First-principles data

formula, symmetry, theory, remark, result
BiInS₃, "Pnma, No. 62", r2SCAN and r2SCAN+rVV10, -, ε∞ 8.81; ε0 − ε∞ 19.3; refractive index n 2.97; refractive index anisotropy (Δn) 0.251; R (below Eg) 0.246; electronic polarizability αe 20.6 Å³ per formula unit
SrSnVF₆, "P-31c, No. 163", r2SCAN+U and HSE06, has imaginary modes, ε∞ 2.63; refractive index n 1.62; refractive index anisotropy (Δn) 0.023; R (below Eg) 0.056; electronic polarizability αe 12.1 Å³ per formula unit; largest ωLO among the polar modes 465 cm⁻¹
3R beta-CuSCN, R3m, hybrid DFT (HSE06), -, ε∞ 4.02; refractive index n 2.01; refractive index anisotropy (Δn) 0.463; R (below Eg) 0.112; electronic polarizability αe 8.13 Å³ per formula unit
BaSr₂MoN₄, "Pmn2₁, No. 31", hybrid DFT (HSE06), -, ε∞ 4.72; refractive index n 2.17; refractive index anisotropy (Δn) 0.048; R (below Eg) 0.137; electronic polarizability αe 21.4 Å³ per formula unit